Simulation summary

Q: What does r2SCAN give for hexagonal K3NdSi2O7 in #193?
A: The average Bader volume of K is 20.2 Å^3, the average Bader volume of Nd is 16.9 Å^3, the average Bader volume of Si is 2.8 Å^3 and the average Bader volume of O is 17.8 Å^3.

Task: estimate the r2SCAN result for Bi5In2O12 in C2/m.
Answer: average Bader volume of Bi 16.9 Å^3, average Bader volume of In 11.4 Å^3 and average Bader volume of O 14.0 Å^3

Task: estimate the r2SCAN+rVV10 result for tetragonal NaSnSbBr6 in #102.
Answer: average Bader volume of Na 9.6 Å^3, average Bader volume of Sn 23.3 Å^3, average Bader volume of Sb 20.6 Å^3 and average Bader volume of Br 41.1 Å^3

Q: What does r2SCAN give for Sr2AgAu in P21/m?
A: The average Bader volume of Sr is 22.2 Å^3, the average Bader volume of Ag is 37.0 Å^3 and the average Bader volume of Au is 40.2 Å^3.

Task: estimate the r2SCAN result for monoclinic Ac(HF)(BF4)2F in #11.
Answer: average Bader volume of Ac 20.6 Å^3, average Bader volume of B 1.0 Å^3, average Bader volume of H 1.0 Å^3 and average Bader volume of F 15.9 Å^3

Task: estimate the r2SCAN result for monoclinic magnesium palladium phosphide (MgPd3P) in #14.
Answer: average Bader volume of Mg 6.1 Å^3, average Bader volume of Pd 19.1 Å^3 and average Bader volume of P 15.4 Å^3

Q: What does r2SCAN give for tetragonal Ti-Mn-Cu compound Ti3Mn2Cu in #123?
A: The average Bader volume of Ti is 11.2 Å^3, the average Bader volume of Mn is 17.7 Å^3 and the average Bader volume of Cu is 17.8 Å^3.

Q: What does r2SCAN give for orthorhombic copper silicide (Cu2Si) in #63?
A: The average Bader volume of Cu is 11.2 Å^3 and the average Bader volume of Si is 13.3 Å^3.